First-principles data

Ti4Mn3Ru in P4/mmm, #123 was studied in r²SCAN (remark: metallic, and in good metals electrons carry most of the heat), where its bulk over shear modulus equals 1.61, its longitudinal sound speed equals 5.66 km/s, its transverse sound speed equals 3.30 km/s, its mean sound speed equals 3.66 km/s, its Debye temperature equals 452 K and its minimum lattice thermal conductivity equals 1.2 W/(m K).

Within r²SCAN, NaNb2O4(PO4) in P212121, #19 is found to have an energy of formation of -2.73 eV per atom.

(NH4)2TiP4O13 in P-1, #2 was studied in r2SCAN + spin-orbit coupling, where its valence spin splitting equals 0.00 meV, its valence spin splitting coefficient α equals 0.00 eV Å, its conduction spin splitting equals 0.00 meV and its conduction spin splitting coefficient α equals 0.00 eV Å.

Pd6Au3Sb in P21/m, #11 was studied in r²SCAN, where its mean Bader basin volume (Pd) equals 15.5 Å³, its mean Bader basin volume (Au) equals 17.8 Å³ and its mean Bader basin volume (Sb) equals 16.7 Å³.